First-principles data

RPBE gives interfacial Ta in the Ir(111)/SiO2(0001) coincidence interface (crystalline SiO2, α-quartz structure, O-terminated) (A = 0.83 nm² per solute, coincidence lattice of 13:4 surface meshes, azimuthal rotation 13.9°, SiO2 strained by -0.4% and -0.4%) (remark: not checked against measurements; an idealized interface, with no sites tried inside the SiO2; the partner has distorted; may depend strongly on the coverage) an E_seg,min (from a bulk Ir substitutional site, negative if bound) of -1.80 eV.

r2SCAN with a full core hole predicts that a hydroxyl's O at interstitial H (charge +1) in amorphous In-Ga mixed oxide with a molar In-to-Ga ratio of 1:1 (remark: such values missed their lab check; a learned potential made the glass; some sites include a lasting rearrangement of the glass) has a mean O K-edge center-of-mass shift with respect to the defect-free structure at the same site, 5 sites bonded to 3 In of 1.00 eV and a defect-induced shift of the O K-edge XANES centroid for the same atom (mean of the 9 sites with 1 In + 1 Ga coordination) of 1.10 eV.

rev-vdW-DF2 predicts that AlH(CH3) on Al/Co-terminated CoAl(110) with 6.6 preadsorbed CO per nm² (A = 0.91 nm²) (remark: this method missed its lab check on clean surfaces) has a formation energy with respect to solid Al and gas-phase CH4 of -1.02 eV and a ΔΔE_ads vs. clean surface (positive = weaker binding) of 0.53 eV.

HSE06-D3(BJ)//r2SCAN+rVV10 gives the reaction O-H* + SnMe(NMe2)3 → O-Sn(NMe2)3* + CH4 (first ligand exchange) on hydroxylated rutile SnO2(110) with terminal OH at 4.7 nm⁻² and bridging OH at 4.7 nm⁻² (surface supercell of 1.29 nm²) (remark: r2SCAN+rVV10 missed its lab check on barriers; a barrierless path may exist; a lower path may exist; charge probably enters the slab's conduction band, so it's sensitive to the k-mesh and method; sensitive to the slab's thickness) an Ea (relative to the adsorbed state) of 1.43 eV and an Ea,overall incl. desorption (largest energy increase from any state to a later one) of 1.43 eV.